Simulation summary

crystal & symmetry & system & functional & remark & result \\
\hline
AgAuScY & F-43m & - & PET-OMat-S (machine-learned potential) & - & incompressibility 78 GPa \\
AlHfSr2O6 & Fm-3m & - & MACE-MPA-0 (machine-learned potential) & - & incompressibility 149 GPa \\
VAuGa2 & P4/mmm & - & r²SCAN & - & calculated band gap 0.00 eV \\
Sn5SSe2Te2 & R-3m & - & PET-OMat-S (machine-learned potential) & - & second-order elastic constant C44 36.29 GPa; ν_VRH 0.311; speed of sound (longitudinal, polycrystalline) 3.456 km s⁻¹; isotropic aggregate VS 1.808 km s⁻¹; elastic-constant Debye temperature TD 195.8 K \\
Cd3PBrI2 & Pm & - & HSE06 & - & calculated band gap 2.14 eV \\
LiZrPtGa & F-43m & - & PBEsol on HSE06 bands + SOC & - & directionally averaged electron mobility at 300 K 22.41 cm2/V·s; average electron mobility in the strained plane at 300 K 22.41 cm2/V·s; μn (300 K, normal to strain plane) 22.41 cm2/V·s; one-third of the trace of the hole mobility tensor at 300 K 27.21 cm2/V·s; average μh in the strain plane at 300 K 27.21 cm2/V·s; hole mobility μh normal to the plane of strain at 300 K 27.21 cm2/V·s \\
Mo3ZrCN3 & P3m1 & - & SevenNet-l3i5 (machine-learned potential) & - & shear modulus (VRH average) 105.8 GPa; E_Hill 288.7 GPa; second-order elastic constant C11 481.6 GPa; second-order elastic constant C12 296.0 GPa; second-order elastic constant C13 256.0 GPa; second-order elastic constant C33 632.8 GPa \\
AlPbP & R3m & - & SevenNet-0 (machine-learned potential) & - & shear modulus (VRH average) 13.91 GPa; E_Hill 38.36 GPa; second-order elastic constant C11 78.63 GPa; second-order elastic constant C12 44.52 GPa; second-order elastic constant C13 35.43 GPa; second-order elastic constant C33 86.39 GPa \\
AlNiCo2 & P4/mmm & at 6 GPa & WC & - & density of states N(E) averaged over approximately EF ± 0.2 eV 1.173 states/eV per atom; mean Fermi speed 1.927 10⁵ m/s; DOS spin polarization near EF -70.89 %; maximum atom-resolved spin moment 1.333 μB \\
Ba2Cl5 & Ibam & - & PBEsol & - & incompressibility 36 GPa \\
CdMgS2 & P-4m2 & - & PBEsol & without LO-TO splitting & highest Γ-point phonon frequency 364 cm⁻¹ \\
LiSeSbS & Pm & +4.5% shear strain between [001] and [010] & LDA & - & calculated band gap 0.00 eV \\